Computed values

1. Pb5ZnS5Te in P1, neutral S vacancy (site 1 of 5), 24-atom cell, from the pure elements: HSE (remark: doubtful: it includes the strain energy of another functional's geometry) formation energy E_f 2.00 eV
2. MgCu2SnTe4 in P-42m, neutral Te-on-Sn antisite, 32-atom cell, from the pure elements: BEEF-vdW (remark: doubtful: it includes the strain energy of another functional's geometry) formation energy E_f 1.43 eV
3. AgMgCsSe2 in C2/m, neutral antisite silver on the magnesium sublattice (Ag(Mg)), 30-atom simulation cell, with respect to the elemental phases: DFT-LDA formation energy E_f 3.04 eV
4. WNb2Zr2C5 in Cm, neutral antisite tungsten on the niobium sublattice (W(Nb)) (site 2 of 2), 30-atom simulation cell, with respect to the elemental phases: DFT-LDA (remark: doubtful: it includes the strain energy of another functional's geometry) formation energy E_f 1.23 eV
5. Al4In3As4Sb3 in Cm, neutral antisite indium on the antimony sublattice (In(Sb)) (site 1 of 3), 42-atom simulation cell, with respect to the elemental phases: GGA-PBEsol formation energy E_f 1.93 eV
6. Zn4NbTi in F-43m, neutral antisite titanium on the niobium sublattice (Ti(Nb)), 24-atom simulation cell, with respect to the elemental phases: r²SCAN formation energy E_f -0.19 eV
7. HfSc14Mg in P4/mmm, neutral scandium-site vacancy (V(Sc)) (site 5 of 5), 32-atom simulation cell, with respect to the elemental phases: r²SCAN formation energy E_f 1.96 eV
8. Na2HOBr in P21/m, neutral Li interstitial, 30-atom cell, from the pure elements: PET-OMat-S+D3(BJ) (machine-learned potential) formation energy E_f 0.05 eV
9. Li2SrSe2 in P-3m1, neutral Sr vacancy, 30-atom cell, from the pure elements: vdW-DF2 (remark: doubtful: it includes the strain energy of another functional's geometry) formation energy E_f 6.43 eV
10. PdHF6 in C2/m, neutral fluorine-site vacancy (V(F)) (2-fold site), 32-atom simulation cell, with respect to the elemental phases: PET-MAD-S 1.6 (machine-learned potential) (remark: doubtful: it includes the strain energy of another functional's geometry) formation energy E_f 2.29 eV
11. MoW2Nb2Ta in Amm2, neutral molybdenum-site vacancy (V(Mo)), 24-atom simulation cell, with respect to the elemental phases: r²SCAN formation energy E_f 3.82 eV
12. Zn3CdMg4O8 in Pm, neutral magnesium-site vacancy (V(Mg)) (site 2 of 4), 32-atom simulation cell, with respect to the elemental phases: GGA-PBEsol formation energy E_f 8.24 eV